Calculated properties

Q: What does transition-state theory on r2SCAN+rVV10 (no better than guessing on published processes) give for the initial uptake of Mo(C6H6)2 after the inhibitor bis(dimethylamino)dimethylsilane (100 Pa; a layer with a one-molecule gap in each cell wherever it stays) on bare W(110) versus amorphous Si3N4 with 4.3 NH2 and 4.3 NH per nm² (precursor at 10 Pa) (remark: this method missed its lab check on sticking probabilities; first steps on ideal surfaces, not a film's selectivity; one patch of a glass that a learned potential made; the limits are for a further step that takes 1 s or no time; the slab has a lower form; this approach missed its lab check on selectivity; uptake on Si3N4 may be too low; uptake on W(110) may be too high)?
A: The lower estimate of log10 of the relative uptake rate, W(110) vs. Si3N4, at T = 150 °C is 16.8, the lower estimate of log10 of the relative uptake rate, W(110) vs. Si3N4, at T = 250 °C is 14.5, the lower estimate of log10 of the relative uptake rate, W(110) vs. Si3N4, at T = 350 °C is 13.0, the upper limit of the common logarithm of the uptake rate on W(110) divided by that on Si3N4, 150 °C is 20.4, the upper limit of the common logarithm of the uptake rate on W(110) divided by that on Si3N4, 250 °C is 17.4 and the upper limit of the common logarithm of the uptake rate on W(110) divided by that on Si3N4, 350 °C is 15.2.